Calculated properties

We ran PBE0-D3(BJ) on the gas-phase reaction GeCl3Br → GeCl2Br + Cl and found that its bond dissociation enthalpy at 298 K is 357.5 kJ/mol and its reaction entropy at 298 K and 1 bar is 151 J/(mol K).
We ran PBE0-D3(BJ) on the gas-phase reaction ZnHEt → ZnEt + H and found that its bond dissociation enthalpy at 298 K is 310.1 kJ/mol and its reaction entropy at 298 K and 1 bar is 117 J/(mol K).